Simulation summary

1. InGaZnO4 (amorphous, low density, 5.53 g/cm³), O atom (bonded to 3 In; 2.63 Å from the defect) at an O vacancy holding one H (charge -1; as H on metal; the missing O was bonded to 2 In and 1 Zn; nearest metals Zn at 1.7 Å, In at 1.7 Å, In at 2.3 Å, Zn at 3.2 Å and In at 3.3 Å): HSE06 on r2SCAN geometries (remark: such values missed their lab check; a learned potential made the glass; metals trap two of the electrons, and in HSE06 such forms are almost never as stable as charge +1; the sign means little, as η is near 1) oxygen-17 quadrupolar coupling C_Q 3.63 MHz